transition-state theory on r2SCAN+rVV10 (no better than guessing on published processes) gives the initial uptake of Mo(CO)6 after the inhibitor methanesulfonic acid (100 Pa; a layer with a one-molecule gap in each cell wherever it stays) on clean W(110) vs. a-Si3N4 bearing 4.3 NH2/nm² and 4.3 NH/nm² (precursor pressure of 10 Pa) (remark: this method missed its lab check on sticking probabilities; first steps on ideal surfaces, not a film's selectivity; one patch of a glass that a learned potential made; the slab has a lower form; this approach missed its lab check on selectivity; uptake on Si3N4 may be too high; uptake on W(110) may be too low) a log10 of the uptake rate ratio of W(110) to Si3N4 at 150 °C of -2.5 and a log10 of the uptake rate ratio of W(110) to Si3N4 at 250 °C of -2.5.